Pt5In in C2/m, (010) surface, 8.5 Å film by DFT (r2SCAN) -> average nearest-neighbor distance 2.735 Å, slab thickness between the outermost nuclei 6.887 Å, minimum distance between any two atoms 2.714 Å
TmFe2Si2 in I4/mmm, tetragonal by DFT-PBEsol -> density of electronic states g(E) within roughly 0.2 eV on either side of the Fermi level 2.715 states/eV per atom, spin polarization around the Fermi energy -81.78 %, largest atomic spin magnetic moment 1.417 μ_B
Fe8Pt in I4/mmm, (100) surface, 12.8 Å film by DFT-PBEsol -> density of electronic states g(E) within roughly 0.2 eV on either side of the Fermi level 1.032 states/eV per atom, spin polarization around the Fermi energy -23.79 %, largest atomic spin magnetic moment 2.957 μ_B
Sr2CoZnO2Se2 in Cm, monoclinic, neutral vacant Co site, periodic cell with 32 atoms by DFT (r2SCAN) -> average outward breathing displacement of the defect's nearest neighbours 0.347 Å, greatest distance moved by any host atom 0.348 Å
HoCd2 in P6/mmm, hexagonal by DFT-PBEsol (remark: doubtful) -> E_form -0.36 eV per atom
FeB (iron monoboride) in Cmcm, orthorhombic, Mo incorporated on the Fe sublattice, substitution level 1/12 by PBEsol+DMFT -> largest persistent d-electron local moment in the paramagnet 1.139 μ_B, maximum equal-time d-shell moment 1.994 μ_B
RaCd2P2 in I4/mmm by hybrid DFT (HSE06) -> calculated VBM–CBM gap 0.87 eV
PtAgCu3 in I4mm, tetragonal, neutral Pt-on-Cu antisite defect (next to 9 Cu and 4 Pt), periodic cell with 25 atoms by hybrid DFT (HSE06) -> density of electronic states g(E) within roughly 0.4 eV on either side of the Fermi level 0.305 states/eV per atom
ScNiSi3 in Cmmm, neutral Sc interstitial, 50-atom cell by DFT (r2SCAN) -> density of electronic states g(E) within roughly 0.4 eV on either side of the Fermi level 0.222 states/eV per atom
YAu2(001) slab in I4/mmm, tetragonal, film 4.5 angstroms in thickness by hybrid DFT (HSE06) -> calculated VBM–CBM gap 0.00 eV
Ca2AgGa3Al4 in C222, orthorhombic, Hg incorporated on the Ga sublattice (4-fold site), substitution level 1/9 by HSE03 -> density of electronic states g(E) within roughly 0.4 eV on either side of the Fermi level 0.260 states/eV per atom
CoCu2Al in C2/m by DFT (r2SCAN) -> density of electronic states g(E) within roughly 0.2 eV on either side of the Fermi level 0.415 states/eV per atom, average Fermi velocity 4.871 10⁵ m/s, spin polarization around the Fermi energy -15.00 %, largest atomic spin magnetic moment 1.160 μ_B
Ir2Rh, (001)-oriented film, thickness ≈ 11 Å, Ag substituted for the outermost Rh by v2-sregTM -> density of electronic states g(E) within roughly 0.2 eV on either side of the Fermi level 1.282 states/eV per atom
FeCo5(10-10) slab in P-3m1, trigonal, film 10.2 angstroms in thickness by PBEsol+DMFT (remark: doubtful: the cells may differ in a second way, such as a distortion that only some of them made, so their differences needn't come from the stated change) -> largest persistent d-electron local moment in the paramagnet 2.208 μ_B, maximum equal-time d-shell moment 2.548 μ_B
HgZn3Se4 in P3m1 by DFT-PBEsol -> calculated lowest direct bandgap 0.202 eV
Ca2IrAgC in P4/mmm, neutral Ir vacancy, 30-atom cell, from the pure elements by PET-MAD-S 1.6 (machine-learned potential) -> E_form 3.76 eV
NaPSe3(010) slab in C2/m, monoclinic, film 11.5 angstroms in thickness by hybrid DFT (HSE06) -> specific surface energy 0.17 J m⁻²
NbWMo4(100) slab in Cmm2, orthorhombic, film 9.5 angstroms in thickness by rev-vdW-DF2 (remark: doubtful: it includes the strain energy of another functional's geometry) -> specific surface energy 3.61 J m⁻²
Ti4Fe5Ga(101) slab in P4/mmm, tetragonal, film 8.6 angstroms in thickness by DFT (r2SCAN) (remark: doubtful) -> average nearest-neighbor distance 2.521 Å, slab thickness between the outermost nuclei 8.475 Å, minimum distance between any two atoms 2.457 Å
NiCu5Al4 in Cm by PET-OMat-S (machine-learned potential) -> bulk elastic modulus 120 GPa
ordered SrMg0.5Zn0.5 in P4/mmm, tetragonal, Li incorporated on the Zn sublattice, doped with 25% lithium by MN15-L -> density of electronic states g(E) within roughly 0.4 eV on either side of the Fermi level 0.915 states/eV per atom
Pt2Al3 in P-3m1, Zn substituting for Al (11-fold site), 1 in 27 by hybrid DFT (HSE06) -> density of electronic states g(E) within roughly 0.4 eV on either side of the Fermi level 0.169 states/eV per atom
W3MoSi8 in P4/mmm, neutral W vacancy (site 1 of 2), 48-atom cell by DFT (r2SCAN) -> average outward breathing displacement of the defect's nearest neighbours -0.039 Å, greatest distance moved by any host atom 0.052 Å
Cu2CdGeS4 in I-42m, Si substituting for Ge, 1 in 4 by DFT (r2SCAN) -> a-axis lattice constant 5.491 Å, unit-cell parameter c 10.41 Å, average nearest-neighbor distance at the 4-coordinate dopant site 2.151 Å, lattice volume change on a per-atom basis -0.864 %